Computed values

| Formula | Case | Functional | Remark | Result |
|---|---|---|---|---|
| an N dangling bond (backed by three Ga) near the interface of Al2O3 on GaN(0001) | 1.1 Å into the GaN from interface 2, the N face, (000-1), of GaN against Al2O3, total charge 0, reaction: N-H + H′2 → N-H′ + HH′ | HISS | one path at one site in one model; not checked against measurements | forward barrier 2.08 eV; reverse barrier 2.08 eV; reaction energy (final less initial state) 0.00 eV |
| hydroxylated α-Al2O3(0001) slab bearing 15.3 bridging OH per square nanometer of surface | band of the O-H stretch of OH bonded to two Al (the higher in wavenumber of 2 such; 3 modes per cell) at the reacting site before the step O-H* + MoF6 → O-MoF5* + HF, 1.4 nm² cell | rev-vdW-DF2 | such values missed their lab check in r2SCAN+rVV10 | harmonic wavenumber (intensity-weighted mean) 3732 cm-1 |